Simulation summary

Sc<sub>5</sub>BiSe<sub>4</sub> (#71)
functional: r2SCAN
density of states within about 0.2 eV of the Fermi level: 0.562 states/eV per atom

Au<sub>2</sub>AgZn (#166)
functional: PBEsol
density of states within about 0.2 eV of the Fermi level: 0.255 states/eV per atom
mean Fermi velocity: 11.72 10⁵ m/s

La4AgZn2Al (R-3m), (10-10) surface, 4.6 Å film
functional: HSE06
density of states within about 0.2 eV of the Fermi level: 0.926 states/eV per atom

Au<sub>4</sub>Cu<sub>5</sub>Zn, (100) slab, ~13 Å thick, indexed on the ordered crystal's axes, outermost Au replaced by Hg
functional: PBEsol
remark: doubtful
density of states within about 0.2 eV of the Fermi level: 0.271 states/eV per atom